Computed values

hybrid DFT (HSE06) run on CaGe₂ in P4₂/mnm, tetragonal finished: density of states within about 0.2 eV of the Fermi energy = 0.209 states/eV per atom
TM run on Pt₃Nb in Pmmn, orthorhombic, -1% biaxial strain in the (100) plane finished: density of states within about 0.2 eV of the Fermi energy = 0.600 states/eV per atom